DFT results

gaseous VOF⁺, doublet, cation of: fluorooxovanadium | ωB97X-D3(BJ) | zero-point energy 0.144 eV
amorphous phase of In-Ga-Zn-O with 1:3:6 cation stoichiometry, metal with a share of the trapped electrons at an O vacancy holding one H (charge -1; with two electrons trapped on metals) | HSE06 ΔSCF on r²SCAN geometries (remark: not checked against measurements; a learned potential made the glass; most sites may ionize in a larger cell; some sites include a lasting rearrangement of the glass; most sites are probably less stable than at charge +1) | scatter (1σ) of the core-level Zn 2p binding-energy shift (over 9 sites where that is Zn) 0.35 eV